## triclinic C$_{12}$H$_8$CdN$_8$S$_2$ (space group P-1), neutral nitrogen-site vacancy (VN), Wyckoff position 2i (0.19, 0.25, 0.61), N-rich limit
r2SCAN+rVV10 results
E$_f$: 2.3 eV